DFT results

crystal, system, method, remark, segregation energy from substitutional solution in the NiSi bulk (negative when the solute is bound) [eV]
Ru-for-Ni substitution at the (011) twin interface in MnP-type NiSi, "solute on the Ni site 2.7 Å away from the interface plane, boundary area of 0.66 nm² per solute atom", r2SCAN meta-GGA, not checked against measurements, -0.07